{"formula": "W5N6", "sg": "P63/mcm", "case": "(11-23) surface", "xc": "r2SCAN", "work function [eV]": 4.21}
{"formula": "Hf₂N (dihafnium nitride)", "sg": "P4₂/mnm", "case": "(111)-oriented surface", "xc": "r2SCAN", "F adsorption energy (r2SCAN) [eV]": -2.929}